Calculated properties

crystal; symmetry; theory; result
BaZr2As2O; P4/mmm, no. 123; r²SCAN; "bare plasma frequency ω_pl 3.31 eV; root-mean-square Fermi velocity 4.94 ×10⁵ m/s; figure of merit ρ_0λ 23.5 ×10⁻¹⁶ Ω m²; minimum unscreened plasma frequency 2.53 eV; Drude plasma energy (maximum over directions) 3.63 eV; ρλ along the most favorable axis 19.4 ×10⁻¹⁶ Ω m²"
YZr3N4; Cmmm, no. 65; r²SCAN; "bare plasma frequency ω_pl 6.69 eV; root-mean-square Fermi velocity 8.69 ×10⁵ m/s; figure of merit ρ_0λ 9.98 ×10⁻¹⁶ Ω m²; minimum unscreened plasma frequency 6.60 eV; Drude plasma energy (maximum over directions) 6.82 eV; ρλ along the most favorable axis 9.63 ×10⁻¹⁶ Ω m²"
Ce2TeSe3; Pma2, no. 28; r²SCAN+rVV10; "bare plasma frequency ω_pl 1.24 eV; root-mean-square Fermi velocity 4.20 ×10⁵ m/s; figure of merit ρ_0λ 151 ×10⁻¹⁶ Ω m²; minimum unscreened plasma frequency 0.53 eV; Drude plasma energy (maximum over directions) 1.70 eV; ρλ along the most favorable axis 84.3 ×10⁻¹⁶ Ω m²"
Mg4Ag3Au2; C2/m, no. 12; r²SCAN; "bare plasma frequency ω_pl 7.58 eV; root-mean-square Fermi velocity 11.9 ×10⁵ m/s; figure of merit ρ_0λ 10.5 ×10⁻¹⁶ Ω m²; minimum unscreened plasma frequency 7.05 eV; Drude plasma energy (maximum over directions) 7.86 eV; ρλ along the most favorable axis 9.86 ×10⁻¹⁶ Ω m²"
Ir5Ga6; Immm, no. 71; r²SCAN; "bare plasma frequency ω_pl 4.62 eV; root-mean-square Fermi velocity 6.41 ×10⁵ m/s; figure of merit ρ_0λ 16.6 ×10⁻¹⁶ Ω m²; minimum unscreened plasma frequency 3.32 eV; Drude plasma energy (maximum over directions) 5.99 eV; ρλ along the most favorable axis 9.55 ×10⁻¹⁶ Ω m²"
La2SeS; R-3m; r²SCAN+rVV10; "bare plasma frequency ω_pl 3.88 eV; root-mean-square Fermi velocity 5.54 ×10⁵ m/s; figure of merit ρ_0λ 19.8 ×10⁻¹⁶ Ω m²; minimum unscreened plasma frequency 2.86 eV; Drude plasma energy (maximum over directions) 4.30 eV; ρλ along the most favorable axis 16.9 ×10⁻¹⁶ Ω m²"
Mo3Co2N; P4132; r²SCAN; "bare plasma frequency ω_pl 1.70 eV; root-mean-square Fermi velocity 1.42 ×10⁵ m/s; figure of merit ρ_0λ 27.0 ×10⁻¹⁶ Ω m²; transport spin polarization -10 %"
La3Pd5Si; Imma, no. 74; r²SCAN; "bare plasma frequency ω_pl 2.28 eV; root-mean-square Fermi velocity 3.01 ×10⁵ m/s; figure of merit ρ_0λ 31.3 ×10⁻¹⁶ Ω m²; minimum unscreened plasma frequency 2.04 eV; Drude plasma energy (maximum over directions) 2.56 eV; ρλ along the most favorable axis 26.5 ×10⁻¹⁶ Ω m²"
La2CoGa4Sn2; I4/mmm; r²SCAN; "bare plasma frequency ω_pl 2.80 eV; root-mean-square Fermi velocity 4.04 ×10⁵ m/s; figure of merit ρ_0λ 27.0 ×10⁻¹⁶ Ω m²; minimum unscreened plasma frequency 2.78 eV; Drude plasma energy (maximum over directions) 2.84 eV; ρλ along the most favorable axis 26.1 ×10⁻¹⁶ Ω m²"
Sr2Ga3Al4Si; P-4m2, no. 115; r²SCAN; "bare plasma frequency ω_pl 4.78 eV; root-mean-square Fermi velocity 9.14 ×10⁵ m/s; figure of merit ρ_0λ 22.1 ×10⁻¹⁶ Ω m²; minimum unscreened plasma frequency 1.73 eV; Drude plasma energy (maximum over directions) 5.72 eV; ρλ along the most favorable axis 15.9 ×10⁻¹⁶ Ω m²"
TaIr3Ga2; P4/mmm, no. 123; r²SCAN; "bare plasma frequency ω_pl 6.00 eV; root-mean-square Fermi velocity 8.70 ×10⁵ m/s; figure of merit ρ_0λ 12.3 ×10⁻¹⁶ Ω m²; minimum unscreened plasma frequency 5.93 eV; Drude plasma energy (maximum over directions) 6.04 eV; ρλ along the most favorable axis 11.5 ×10⁻¹⁶ Ω m²"
Ba2MgAu3Sn4; P-4m2, no. 115; r²SCAN; "bare plasma frequency ω_pl 4.15 eV; root-mean-square Fermi velocity 7.14 ×10⁵ m/s; figure of merit ρ_0λ 21.3 ×10⁻¹⁶ Ω m²; minimum unscreened plasma frequency 2.91 eV; Drude plasma energy (maximum over directions) 4.65 eV; ρλ along the most favorable axis 16.9 ×10⁻¹⁶ Ω m²"
RbK3Pt2As2; Pm; r²SCAN+rVV10; "bare plasma frequency ω_pl 2.00 eV; root-mean-square Fermi velocity 3.91 ×10⁵ m/s; figure of merit ρ_0λ 51.7 ×10⁻¹⁶ Ω m²; minimum unscreened plasma frequency 0.45 eV; Drude plasma energy (maximum over directions) 3.34 eV; ρλ along the most favorable axis 18.8 ×10⁻¹⁶ Ω m²"
Ti2V4C3P3; C2/c, no. 15; r²SCAN; "bare plasma frequency ω_pl 2.59 eV; root-mean-square Fermi velocity 3.11 ×10⁵ m/s; figure of merit ρ_0λ 23.8 ×10⁻¹⁶ Ω m²; minimum unscreened plasma frequency 2.44 eV; Drude plasma energy (maximum over directions) 2.85 eV; ρλ along the most favorable axis 21.3 ×10⁻¹⁶ Ω m²"
Cr4AsP3; Pmm2; r²SCAN; "bare plasma frequency ω_pl 2.45 eV; root-mean-square Fermi velocity 3.13 ×10⁵ m/s; figure of merit ρ_0λ 28.4 ×10⁻¹⁶ Ω m²; minimum unscreened plasma frequency 1.84 eV; Drude plasma energy (maximum over directions) 2.99 eV; ρλ along the most favorable axis 19.8 ×10⁻¹⁶ Ω m²"
Sc2Ir3Ge; R-3m, no. 166; r²SCAN; "bare plasma frequency ω_pl 4.04 eV; root-mean-square Fermi velocity 4.05 ×10⁵ m/s; figure of merit ρ_0λ 13.1 ×10⁻¹⁶ Ω m²; minimum unscreened plasma frequency 3.25 eV; Drude plasma energy (maximum over directions) 5.28 eV; ρλ along the most favorable axis 8.21 ×10⁻¹⁶ Ω m²"
V3Cr4Mn; P4/mmm; r²SCAN; "bare plasma frequency ω_pl 4.20 eV; root-mean-square Fermi velocity 3.59 ×10⁵ m/s; figure of merit ρ_0λ 11.2 ×10⁻¹⁶ Ω m²; minimum unscreened plasma frequency 2.86 eV; Drude plasma energy (maximum over directions) 4.73 eV; ρλ along the most favorable axis 8.81 ×10⁻¹⁶ Ω m²"
La2Ni2Ga; Cmmm, no. 65; r²SCAN; "bare plasma frequency ω_pl 3.94 eV; root-mean-square Fermi velocity 4.60 ×10⁵ m/s; figure of merit ρ_0λ 15.3 ×10⁻¹⁶ Ω m²; minimum unscreened plasma frequency 2.73 eV; Drude plasma energy (maximum over directions) 4.68 eV; ρλ along the most favorable axis 11.2 ×10⁻¹⁶ Ω m²"
Cu14AuAl; Amm2, no. 38; r²SCAN; "bare plasma frequency ω_pl 6.81 eV; root-mean-square Fermi velocity 8.51 ×10⁵ m/s; figure of merit ρ_0λ 9.52 ×10⁻¹⁶ Ω m²; minimum unscreened plasma frequency 6.62 eV; Drude plasma energy (maximum over directions) 6.98 eV; ρλ along the most favorable axis 9.24 ×10⁻¹⁶ Ω m²"
Ti4AuSi4; C2/m; r²SCAN; "bare plasma frequency ω_pl 2.76 eV; root-mean-square Fermi velocity 3.10 ×10⁵ m/s; figure of merit ρ_0λ 21.8 ×10⁻¹⁶ Ω m²; minimum unscreened plasma frequency 2.50 eV; Drude plasma energy (maximum over directions) 3.13 eV; ρλ along the most favorable axis 17.6 ×10⁻¹⁶ Ω m²"
Mg3MoPd12; P4/mmm, no. 123; r²SCAN; "bare plasma frequency ω_pl 3.31 eV; root-mean-square Fermi velocity 3.03 ×10⁵ m/s; figure of merit ρ_0λ 16.6 ×10⁻¹⁶ Ω m²; minimum unscreened plasma frequency 2.33 eV; Drude plasma energy (maximum over directions) 3.71 eV; ρλ along the most favorable axis 13.9 ×10⁻¹⁶ Ω m²"
Nb4FeRu5; C2/m; r²SCAN; "bare plasma frequency ω_pl 3.17 eV; root-mean-square Fermi velocity 3.52 ×10⁵ m/s; figure of merit ρ_0λ 19.1 ×10⁻¹⁶ Ω m²; minimum unscreened plasma frequency 2.48 eV; Drude plasma energy (maximum over directions) 3.58 eV; ρλ along the most favorable axis 14.7 ×10⁻¹⁶ Ω m²"
Y5BiP4; R-3m, no. 166; r²SCAN; "bare plasma frequency ω_pl 2.49 eV; root-mean-square Fermi velocity 5.86 ×10⁵ m/s; figure of merit ρ_0λ 47.7 ×10⁻¹⁶ Ω m²; minimum unscreened plasma frequency 0.66 eV; Drude plasma energy (maximum over directions) 3.02 eV; ρλ along the most favorable axis 32.7 ×10⁻¹⁶ Ω m²"
ScHfIrAu; P4mm, no. 99; r²SCAN; "bare plasma frequency ω_pl 4.55 eV; root-mean-square Fermi velocity 4.38 ×10⁵ m/s; figure of merit ρ_0λ 11.5 ×10⁻¹⁶ Ω m²; minimum unscreened plasma frequency 3.88 eV; Drude plasma energy (maximum over directions) 4.85 eV; ρλ along the most favorable axis 10.2 ×10⁻¹⁶ Ω m²"